Computed values

r2SCAN meta-GGA run on cubic ordered Al0.75Ga0.25As (space group P-43m, #215), biaxial ε_∥ = +4.5%, (111) plane (remark: doubtful: it includes the strain energy of another functional's geometry) finished: strain energy = 68.00 meV per atom
DFT (PBEsol) run on defect chalcopyrite zinc indium selenide, biaxial ε_∥ = +0.75%, (001) plane finished: strain energy = 0.461 meV per atom, mean in-plane stress σ_∥ (positive = tensile) = 0.367 GPa
PET-MAD-S 1.6 (machine-learned potential) run on trigonal NbMoCN (space group P3m1, #156), biaxial ε_∥ = +1.2%, (0001) plane finished: strain energy = 4.869 meV per atom, mean in-plane stress σ_∥ (positive = tensile) = 6.016 GPa
PET-OMat-S (machine-learned potential) run on monoclinic HfVO4 (space group Pc, #7), biaxial ε_∥ = -1%, (001) plane finished: strain energy = 2.401 meV per atom, mean in-plane stress σ_∥ (positive = tensile) = -3.530 GPa
PET-OMat-S (machine-learned potential) run on tetragonal Fe7Ni (space group P4/mmm, #123), +3% [110]/[001] shear strain finished: strain energy = 3.263 meV per atom, τ = 3.004 GPa
MEAM (force field) run on orthorhombic Pd3Cu (space group Cmmm, #65), biaxial ε_∥ = +0.8%, (001) plane finished: strain energy = 1.264 meV per atom, mean in-plane stress σ_∥ (positive = tensile) = 1.830 GPa
PET-OMat-S (machine-learned potential) run on YSc6N7 (space group R-3m), -1.5% biaxial strain in the (0001) plane finished: strain energy = 7.608 meV per atom, mean in-plane stress σ_∥ (positive = tensile) = -6.936 GPa
MEAM (force field) run on TiCo (space group Pm-3m), -0.75% biaxial strain in the (001) plane finished: strain energy = 1.411 meV per atom, mean in-plane stress σ_∥ (positive = tensile) = -2.399 GPa